We ran PBEsol on a slab cut parallel to the (111) plane of NiAg3 (about 9 Å thick) and found that its unit cell dimension a is 5.541 Å, its average nearest-neighbor distance is 2.699 Å and its vertical distance between the top and bottom atoms is 6.839 Å.